Simulation summary

According to DFT-r2SCAN, Y6MgIn3 (space group P21/m) has a NN Y–In separation of 3.09 Å, a NN Y–Mg separation of 3.17 Å and a d<sub>NN</sub>(Y–Y) of 3.30 Å. According to DFT-r2SCAN, Y<sub>10</sub>Si<sub>17</sub> (space group Imm2) has a d<sub>NN</sub>(Si–Si) of 2.32 Å and a NN Y–Si separation of 2.93 Å. According to r2SCAN+rVV10, Cs<sub>3</sub>Cr<sub>2</sub>Se<sub>4</sub> (space group C2/c) has a NN Cr–Se separation of 2.45 Å and a NN Cs–Se separation of 3.53 Å. According to r2SCAN+U, CaCr<sub>3</sub>(BO<sub>3</sub>)<sub>4</sub> (space group R32) has a NN B–O separation of 1.36 Å, a NN Cr–O separation of 1.90 Å and a NN Ca–O separation of 2.39 Å.